Calculated properties

LDA gives LaZnSi (space group P6₃/mmc, hexagonal) a softest optical mode frequency at q = 0 (negative if unstable) of 106.9 1/cm. HSE predicts that Pb2CdSe2Te (space group P3m1) has a softest optical mode frequency at q = 0 (negative if unstable) of 36.40 1/cm. PET-OMat-S (machine-learned potential) gives BaAuIn₂Si (space group I4mm, tetragonal) a softest optical mode frequency at q = 0 (negative if unstable) of 62.22 1/cm. SevenNet-0 (machine-learned potential) predicts that Sn₄CdS₃Se₂ (space group I4mm, tetragonal) (constrained to the Pb₄CdS₃Se₂ lattice) has a softest optical mode frequency at q = 0 (negative if unstable) of -114.7 1/cm. GGA-PBEsol gives ZrCu2Ni2Ga (space group Imm2) (-0.5% biaxial strain in the (001) plane) a softest optical mode frequency at q = 0 (negative if unstable) of 68.59 1/cm. r²SCAN predicts that α-vanadium pentoxide (+3% biaxial strain in (100), no Poisson relaxation) has a softest optical mode frequency at q = 0 (negative if unstable) of 71.67 1/cm, a one-third of the trace of the high-frequency dielectric tensor of 4.815 and a polarization-averaged long-wavelength refractive index of 2.194. Experiment gives unstrained V2O5 (Pmmn) an electronic permittivity of 4 and a refractive index of 2.42. r²SCAN gives Sc6SiGeC2 (space group Fm-3m) (+1.6% biaxial strain in the (001) plane, other dimensions held) a softest optical mode frequency at q = 0 (negative if unstable) of 75.47 1/cm. HSE gives BaB₂HfO₆ (space group R3̄, rhombohedral) a softest optical mode frequency at q = 0 (negative if unstable) of 81.40 1/cm.